Calculated properties

Q: What does DFT-PBEsol give for Mo replacing vanadium (Mo_V) in orthorhombic VPtGa (#63) (1 in every 8 substituted)?
A: The electronic density of states near the Fermi level (within about 0.4 eV) is 0.882 states/eV per atom, the spin polarisation near the Fermi level is 5.53 %, the total spin magnetic moment of the cell is 0.576 μ_B and the maximum spin magnetic moment on a single atom is 1.445 μ_B.

Task: estimate the r2SCAN+rVV10 result for rhombohedral SiSb₂Te₄ (#166).
Answer: volume 30.5 Å^3/atom

Task: estimate the DFT-HSE06 result for a (010)-oriented slab of Ti₄Fe₂As₃ (~11 Å thick ({10-10} of the parent hexagonal lattice), outermost Ti replaced by Zr).
Answer: net spin moment 0.46 μB/atom

Task: estimate the DFT-PBEsol result for the (100) tetragonal BaCaLa surface (#129) (d_slab = 3.9 Å) (remark: doubtful: a label or description may not fit the structure that was computed).
Answer: electronic density of states near the Fermi level (within about 0.2 eV) 1.901 states/eV per atom

Task: estimate the DFT-r2SCAN result for the (110) monoclinic ScNiAl₄ surface (#11) (d_slab = 3.8 Å).
Answer: E_surf 1.70 J m-2

Task: estimate the DFT-PBEsol result for orthorhombic SrRh₅P₂ (#71).
Answer: enthalpy of formation -0.74 eV atom⁻¹

Task: estimate the HSE12 result for monoclinic Sc₈AgAu₃Hg₂Al₂ (#8).
Answer: theoretical electronic band gap 0.00 eV

Q: What does HSE12 give for a (010) film of Rb2NiS2 (about 11 Å thick (on the ordered crystal's own axes), with O for the outermost S)?
A: The VBM depth below vacuum is 3.10 eV.

Q: What does SevenNet-l3i5 (machine-learned potential) give for the (110) tetragonal TaWGe₂Si₂ surface (#123) (d_slab = 6.9 Å)?
A: The E_surf is 1.28 J m-2.

Task: estimate the PET-OMat-S (machine-learned potential) result for K2PdNiH6 (P-3m1).
Answer: B_0 29 GPa

Q: What does DFT-PBEsol give for the (101̄1) rhombohedral Rh₂Co₃ surface (#166) (d_slab = 6.7 Å)?
A: The work function Φ is 4.76 eV.

Q: What does DFT-r2SCAN give for Te replacing Cl (Te_Cl) in tetragonal GdBi₂O₄Cl (#123) (1 in every 4 substituted)?
A: The total spin magnetic moment of the cell is 28.99 μ_B and the maximum spin magnetic moment on a single atom is 6.881 μ_B.

Q: What does DFT-r2SCAN give for a neutral vacant La site (Va_La) (site 3 of 4) in monoclinic La₂BiO₅ (#5) (32 atoms per supercell, pure elements as reference) (remark: doubtful: a reported test of magnetic order or of stability may not show what is said of it)?
A: The ΔE_f is 12.08 eV.

Task: estimate the HISS result for a (010) film of Ag5Sn (about 9 Å thick ({110} on the underlying cubic axes)).
Answer: electronic density of states near the Fermi level (within about 0.2 eV) 0.186 states/eV per atom

Task: estimate the HSEsol result for hexagonal Ta₂Nb₄CN₅ (#187).
Answer: electronic density of states near the Fermi level (within about 0.4 eV) 0.213 states/eV per atom

Task: estimate the SOGGA result for a neutral Os vacancy in UOs2Si2 (C2/m) (30-atom cell, from the pure elements) (remark: doubtful: it includes the strain energy of another functional's geometry).
Answer: ΔE_f 1.90 eV